Simulation summary

* F interstitial in amorphous InGaZnO4 (cooling rate 3 K/ps): HSE06 (relaxed in HSE06) (remark: a learned potential made the glass; not checked against measurements; a lower hop is often missed; one hop doesn't show how mobile it is) standard deviation over sites of the lowest single-hop barrier (charge -1, F moves to another place) 0.40 eV
* H interstitial in amorphous In-Sn-Zn-O (In:Sn:Zn = 1:1:1): HSE06 (relaxed in HSE06) (remark: a learned potential made the glass; not checked against measurements; only 5 of 18 sites gave a value; a larger cell would probably lower r2SCAN's barrier at some sites) standard deviation over sites of the lowest single-hop barrier (charge -1, from H on metal to a hydroxyl) 0.27 eV